DFT results

HSE06 predicts that Fe$_{4}$AlGeO$_{8}$ in P2$_{1}$3 has a theoretical E$_{gap}$ of 1.71 eV.
HSE06 predicts that Ca$_{2}$Cu$_{5}$Co$_{4}$AuGe$_{4}$O$_{24}$ in Fddd has a theoretical E$_{gap}$ of 1.48 eV.